First-principles data

According to rev-vdW-DF2, the decomposition step of surface-bound cyclic C(CH2CH3)(O)CHCHCHCHCH to cyclic C(CH2CH3)(O)CCHCHCHCH plus adsorbed H on Mo(321) (remark: not checked against measurements) has a reaction energy relative to isolated adsorbed species, without coadsorbate interactions of -0.31 eV.

According to RPBE//rev-vdW-DF2, dissociation of adsorbed cyclo[C(C(C)(CH3))CHCHC(CH2)CHCH] into cyclo[C(C(C)(CH2))CHCHC(CH2)CHCH]* and H* on Ru(0001) (remark: not checked against measurements) has a reaction energy relative to isolated adsorbed species, without coadsorbate interactions of 0.24 eV.